Computed values

| Crystal | Space group | Method | Result |
|---|---|---|---|
| Co1 Rh2 Zn1 | #123 | r2SCAN meta-GGA | mean ε2 over 800–2500 nm (interband only, no Drude term) 37 |
| C12H16F4O4 | #2 | HSE06 hybrid DFT | calculated E_gap 6.79 eV |
| Cs3Y2BiSe6 | C2/m | r2SCAN + spin-orbit coupling | spin splitting of the valence band 0.00 meV; VB spin-splitting coefficient α 0.00 eV Å; conduction band spin-splitting energy 0.00 meV; spin-splitting strength α in the conduction band 0.00 eV Å |
| NaSbO2 | C2/c | r2SCAN meta-GGA | me* at 4° from the (100) plane normal 0.28 m_e; electron effective mass along the b axis 0.48 m_e; effective mass of electrons at an angle of 4° to the crystallographic c axis 0.71 m_e |
| Br5 Ce4 Mn1 | #12 | r2SCAN+rVV10 | average QTAIM atomic volume of Ce 24.4 Å^3; average QTAIM atomic volume of Mn 28.5 Å^3; average QTAIM atomic volume of Br 39.0 Å^3 |
| F6 Pb1 Sr2 | #71 | r2SCAN shifted to the HSE06 gap | threshold energy for direct absorption of 1 per micrometer 6.76 eV; calculated absorption edge offset above Eg 0.40 eV; threshold energy for direct absorption of 10 per micrometer 6.88 eV; linear absorption coefficient (direct transitions, 589 nm) 0.00 per μm; ideal solar cell efficiency η (thickness L = 0.5 μm, direct absorption) 0.0 % |
| Na2 P3 | #69 | r2SCAN meta-GGA | average electron effective mass 0.58 m_e |
| As1 Ir2 La1 Sn1 | #129 | r2SCAN meta-GGA | CIELAB lightness L* 71; colour parameter a* 3; CIELAB yellow-blue coordinate b* -1; colour coordinate C* (CIELAB) 3 |